r²SCAN gives scandium vanadium carbide (Sc12V8C19) (P2/m, no. 10) a bulk modulus of 189 GPa.
r²SCAN predicts that the (100) surface of Ti3V2Re4Pd (P4/mmm) has a surface energy of 3.01 J/m².